DFT results

## monoclinic ZrO2 [P21/c], Mn on Zr's site, charge -2, spin 5/2, about C1 symmetry, nucleus: Zr with 7 O at 1.97 to 2.33 Å, 3.85 Å from the atom with the most spin
hybrid DFT (HSE06) results
remark: hardly checked against measurements for such a metal; the isotropic part is numerically unsure by about 3 MHz; the isotropic part lacks core polarization
isotropic ⁹¹Zr HFCC: -1.13 MHz